First-principles data

DFT-r2SCAN predicts that O interstitial at the asymmetric Σ75 (3 -4 0)/(2 -11 10) grain boundary in fcc Ir (misorientation 52.2°) (MLIP stability rank 2/132 (rank 1 most stable), solute coverage 0.9 atoms/nm²) (remark: not checked against measurements) has a segregation energy from its most stable site in bulk Ir (negative if bound) of -1.96 eV.